First-principles data

* α-quartz SiO2, antimony atom occupying a silicon lattice site (SbSi), in the q = -1 charge state: r²SCAN (remark: such values missed their lab check) initial-state O 1s core-level binding energy shift relative to the pristine crystal, averaged over 2 atoms at 3.6 Å from the defect center (higher value of 2 inequivalent site types at that distance) -0.55 eV, O 1s binding energy shift relative to defect-free bulk in the initial-state approximation (single atom 3.9 Å from the defect centre) -0.83 eV